Ti3O [P-31c], (0001) surface, ending in half a plane of O over 3 Ti by r²SCAN => average surface energy 1.97 J/m², isotropic part of the mean tensile surface stress 0.4 N/m
scottyite (BaCu2Si2O7), (001) slab, top layer 2 O, then BaO2 (out of BaSi2O2), O, 2 Si (out of BaSi2O2) and 2 Cu by r²SCAN => local magnetic moment of the topmost Cu atoms 0.62 μB
Heusler Cu2TiAl(111) surface, top layer Cu, then Al by r²SCAN => workfunction 3.6 eV
Au1−xPtx (x = 0.746) [Fm-3m, #225], random substitutional alloy by r²SCAN => enthalpy of formation 0.0 eV per atom
NaNd2OsO6(11-3) surface [P21/c, #14], top layer O, then 2 O, from the bulk band edges by r²SCAN (remark: 4f levels left out) => conduction band minimum below the vacuum level 3.5 eV
Ca6HfO8 [Fm-3m, #225], substitutional cobalt impurity at the hafnium site by r²SCAN with HSE06 band edges (remark: further charges may be stable) => E_ZPL (electron capture, initial charge 0) 3.28 eV, Franck–Condon relaxation energy on electron trapping by the 0 charge state 0.80 eV, avg. phonon energy (e⁻ capture at q = 0) 64 meV, lower bound on the Huang–Rhys factor S for electron capture in charge state 0 12.3, classical barrier height Eb for radiationless electron capture at defect charge 0 1.94 eV, Eem (radiative e⁻ capture, initial charge 0) 2.48 eV
Sr3ZnTa2O9 [P-3m1], (10-11) surface, ending in half a plane of ZnO2 over SrO by r²SCAN => average surface energy 1.12 J/m², energy of filled surface states above the top of the valence band 0.11 eV, empty surface state depth below EC 0.15 eV, isotropic part of the mean tensile surface stress 0.3 N/m
Ca2B6O11 [P21/c], interstitial H, in the growth that favours it most by r²SCAN with HSE06 band edges => charge-state +1 formation energy (EF at the VB maximum) -1.88 eV, charge-state -1 formation energy (EF at the VB maximum) 5.71 eV
ScCoB4 [Pbam], neutral B vacancy, site 4h at 0.11 0.55 0.5, B-rich by r²SCAN => formation energy E_f 1.4 eV
X1-Y2SiO5, substitutional iron impurity at the yttrium site, atomic position 4e: 0.03, 0.13, 0.23 by r²SCAN with HSE06 band edges => number of unpaired electrons (q = +3) 2, number of unpaired electrons (q = +2) 3, number of unpaired electrons (q = +1) 4, number of unpaired electrons (q = 0) 5, number of unpaired electrons (q = -1) 4, number of unpaired electrons (q = -2) 3
spinel ZnIn2O4 [Fd-3m, #227], substitutional lithium impurity at the zinc site by HSE06 (remark: further charges may be stable) => (0/-1) level relative to the valence band maximum 0.47 eV, (0/-1) level's depth below the conduction band minimum 2.48 eV
LaPt2B(0001) surface [P6222, #180], top layer half a layer of B, then LaPt2 by r²SCAN => workfunction 3.5 eV
Sr6BiAl(BO3)6 [R-3, #148], neutral strontium vacancy, Sr-rich growth conditions by r²SCAN => ΔM_tot 0.0 μB
In4Sn3O12(20-1) surface [P1, #1], top layer O, then O and O, from the bulk band edges by r²SCAN => ionization potential 7.3 eV
ZrCu2Zn [Fm-3m], (110) surface, ending in ZrCu2Zn over ZrCu2Zn by r²SCAN => outward relaxation of surface Zr atoms relative to the slab center 0.11 Å, outward relaxation of surface Cu atoms relative to the slab center -0.07 Å, outward relaxation of surface Zn atoms relative to the slab center -0.18 Å
Zn8TeSe7 [F-43m], Zn migration by the interstitial mechanism, charge: 2, path: the easiest by r²SCAN on a learned potential's paths => migration energy 0.53 eV